Cd7ZnHg2S4Se6 (Cm) by GGA-PBEsol → formation energy per atom -0.5 eV atom⁻¹
Ag-Cu-Au compound Ag12CuAu (Cmmm) by BEEF-vdW (remark: doubtful: it includes the strain energy of another functional's geometry) → formation energy per atom 0.0 eV atom⁻¹
palladium silicide Pd13Si2 (P-1) by r²SCAN → formation energy per atom -0.3 eV atom⁻¹
Ti-Rh-Co-Sn compound TiRhCoSn (F-43m) by HSE (remark: not the ground state; doubtful: it includes the strain energy of another functional's geometry) → formation energy per atom -0.8 eV atom⁻¹